Computed values

| Compound | Symmetry | System | Functional | Remark | Result |
|---|---|---|---|---|---|
| GaAs (gallium monoarsenide) | F-43m, no. 216 | Ga-site P in the core of the 90° Ga-core Shockley partial, Burgers vector 1/6⟨112⟩, line along ⟨110⟩, glide plane (111), core structure: glide set, with the double-period reconstruction, one defect per 16.0 Å of line | HSE06 on r2SCAN geometries | not checked against measurements; includes the potential of a charged line, which depends on the cell | charge transition level ε(+2/+1) at the dislocation core, relative to the bulk VBM 0.86 eV; charge transition level ε(+1/0) at the dislocation core, relative to the bulk VBM 0.98 eV |
| AlN (aluminium nitride) | P6_3mc, no. 186 | substitutional V on the Al site at a mixed-type threading dislocation with b = a + c, 1/3⟨11-23⟩ dislocation on (1-100), line parallel to [0001], energetically preferred core among those found, defect–defect distance along the line 10.0 Å | r²SCAN | not checked against measurements | charge transition level ε(+2/+1) at the dislocation core, relative to the bulk VBM 1.74 eV; charge transition level ε(+1/0) at the dislocation core, relative to the bulk VBM 2.21 eV; charge transition level ε(0/-1) at the dislocation core, relative to the bulk VBM 3.00 eV; +2/+1 charge-state transition energy in the bulk crystal, away from the dislocation, referenced to the bulk valence band edge 1.16 eV; +1/0 charge-state transition energy in the bulk crystal, away from the dislocation, referenced to the bulk valence band edge 2.00 eV; 0/-1 charge-state transition energy in the bulk crystal, away from the dislocation, referenced to the bulk valence band edge 4.18 eV |
| ZnS | F-43m | S on Zn's site at the Zn core of the 30° Shockley partial, Burgers vector 1/6⟨112⟩, line along ⟨110⟩, glide plane (111), core structure: glide set, unreconstructed, one defect per 15.2 Å of line | r²SCAN | not checked against measurements | +1/0 charge-state transition energy in the bulk crystal, away from the dislocation, referenced to the bulk valence band edge 0.29 eV; 0/-1 charge-state transition energy in the bulk crystal, away from the dislocation, referenced to the bulk valence band edge 1.50 eV; -1/-2 charge-state transition energy in the bulk crystal, away from the dislocation, referenced to the bulk valence band edge 1.82 eV |
| GaP (gallium monophosphide) | F-43m, no. 216 | P-site Te at the P core of the 90° Lomer dislocation, Burgers vector 1/2⟨110⟩, line along ⟨110⟩, glide plane (001), core structure: 5/7 ring, one defect per 15.4 Å of line | HSE06 on r2SCAN geometries | not checked against measurements; includes the potential of a charged line, which depends on the cell; the crystal between the cell's cores is strongly sheared | charge transition level ε(+1/-1) at the dislocation core, relative to the bulk VBM 1.34 eV |
| SiC (carborundum) | F-43m, no. 216 | interstitial B at the C-core 90° Lomer dislocation, Burgers vector 1/2⟨110⟩, line along ⟨110⟩, glide plane (001), core structure: 5/7 ring, one defect per 12.3 Å of line | r²SCAN | not checked against measurements; the crystal between the cell's cores is strongly sheared | +3/+2 charge-state transition energy in the bulk crystal, away from the dislocation, referenced to the bulk valence band edge 0.91 eV; +2/+1 charge-state transition energy in the bulk crystal, away from the dislocation, referenced to the bulk valence band edge 1.19 eV |
| Si (elemental silicon) | Fd-3m, no. 227 | Hf on an interstitial site at the Shockley partial with a 90° angle between Burgers vector and dislocation line, Burgers vector 1/6⟨112⟩, line along ⟨110⟩, glide plane (111), core structure: glide set, with the single-period reconstruction, one defect per 15.4 Å of line | HSE06 on r2SCAN geometries | not checked against measurements | +1/0 charge-state transition energy in the bulk crystal, away from the dislocation, referenced to the bulk valence band edge 0.95 eV; 0/-1 charge-state transition energy in the bulk crystal, away from the dislocation, referenced to the bulk valence band edge 1.10 eV |
| C (carbon) | Fd-3m, no. 227 | tungsten replacing carbon at the Shockley partial of 90° character, Burgers vector 1/6⟨112⟩, line along ⟨110⟩, glide plane (111), core structure: glide set, with the double-period reconstruction, one defect per 10.1 Å of line | r²SCAN | not checked against measurements | charge transition level ε(+1/0) at the dislocation core, relative to the bulk VBM 0.46 eV; charge transition level ε(0/-1) at the dislocation core, relative to the bulk VBM 3.28 eV; charge transition level ε(-1/-2) at the dislocation core, relative to the bulk VBM 3.43 eV; +1/0 charge-state transition energy in the bulk crystal, away from the dislocation, referenced to the bulk valence band edge 0.77 eV; 0/-1 charge-state transition energy in the bulk crystal, away from the dislocation, referenced to the bulk valence band edge 3.72 eV |
| Ge | Fd-3m | interstitial N at the perfect screw dislocation, Burgers vector 1/2⟨110⟩, line along ⟨110⟩, core structure: glide set, reconstructed with a double period, one defect per 16.1 Å of line | r²SCAN | not checked against measurements | +1/-1 charge-state transition energy in the bulk crystal, away from the dislocation, referenced to the bulk valence band edge 0.11 eV |
| InP (indium monophosphide) | F-43m, no. 216 | In-site Mg in the core of the 90° In-core Shockley partial, Burgers vector 1/6⟨112⟩, line along ⟨110⟩, glide plane (111), core structure: glide set, with the double-period reconstruction, one defect per 16.7 Å of line | HSE06 on r2SCAN geometries | not checked against measurements; includes the potential of a charged line, which depends on the cell | charge transition level ε(+1/-1) at the dislocation core, relative to the bulk VBM 1.12 eV |
| GaN (gallium mononitride) | P6_3mc, no. 186 | chromium on the gallium site at the undissociated basal-plane screw dislocation, Burgers vector 1/3⟨11-20⟩, line along ⟨11-20⟩, core structure: shuffle set, in the middle of a six-membered ring, one defect per 12.7 Å of line | r²SCAN | not checked against measurements | charge transition level ε(+1/0) at the dislocation core, relative to the bulk VBM 1.06 eV; +1/0 charge-state transition energy in the bulk crystal, away from the dislocation, referenced to the bulk valence band edge 1.82 eV |